compound; symmetry; system; method; remark; result
CaNiCo2O6; Cm; temperature: 300; Boltzmann equation in PET-MAD, on a structure that the potential relaxed and DFT didn't; -; "isotropic average of the lattice thermal conductivity κl at 300 K from MLP-based BTE calculations 30.83 W/m-K; lattice contribution to the thermal conductivity at 300 K, maximum over all directions (Boltzmann transport, machine-learnt potential) 42.36 W/m-K; MLIP-BTE phonon thermal conductivity at 300 K, minimised over all directions 9.80 W/m-K; κph anisotropy ratio (max/min, 300 K, MLFF + BTE) 4.32; mean lattice contribution to the thermal conductivity at 300 K with all elements monoisotopic (Boltzmann equation, machine-learnt potential) 31.70 W/m-K; MLIP-predicted mean relative line width of the phonon modes at 300 K from the Peierls-Boltzmann equation 0.50 %"
NaSiB6; Imma; -; r2SCAN+rVV10; -; heat of formation -0.03 eV per atom
YIr3B (111) surface; No. 221; -; r2SCAN+rVV10; -; surface energy 2.42 J m⁻²
Na2YScSeS3; No. 160; -; HSE06; -; calculated band gap 2.54 eV
Ti2WTl; No. 225; -; r²SCAN; -; calculated band gap 0.00 eV
Ba4ZrO6; No. 167; -; r²SCAN; -; lattice thermal conductivity along the most conductive direction at 300 K (BTE, r2SCAN) 2.69 W/m-K
AgCdGaSiP2S2; No. 113; -; r²SCAN; -; bulk modulus K 71 GPa
ScAlCO; P63mc; -; HSE06; -; "electron Fermi-surface complexity factor calculated with the HSE06 hybrid functional 5.4; HSE06 electron effective mass along the lightest direction 0.44 m_e; largest principal electron effective mass (HSE06) 2.27 m_e; smallest HSE06 direct gap between the first and second conduction bands near the band edge 0.06 eV; assured n-type complexity factor calculated with the HSE06 hybrid functional 5.4; assured DOS mass md* for electrons from HSE06 1.85 m_e"
β-Lu2Si2O7; -; -; HSE06; -; magnetic moment 0.00 μB per atom
Li5InSe4; No. 61; temperature: 300; Boltzmann equation in PET-MAD, on a structure that the potential relaxed and DFT didn't; -; "isotropic average of the lattice thermal conductivity κl at 300 K from MLP-based BTE calculations 1.53 W/m-K; lattice contribution to the thermal conductivity at 300 K, maximum over all directions (Boltzmann transport, machine-learnt potential) 1.69 W/m-K; MLIP-BTE phonon thermal conductivity at 300 K, minimised over all directions 1.32 W/m-K; κph anisotropy ratio (max/min, 300 K, MLFF + BTE) 1.28; mean lattice contribution to the thermal conductivity at 300 K with all elements monoisotopic (Boltzmann equation, machine-learnt potential) 1.54 W/m-K; MLIP-predicted mean relative line width of the phonon modes at 300 K from the Peierls-Boltzmann equation 3.88 %"
Gd2Ti2O7; Fd-3m; -; r²SCAN; without LO-TO splitting; top zone-centre optical mode 768 cm⁻¹
Sc3B3N; No. 164; -; r²SCAN; -; calculated band gap 0.00 eV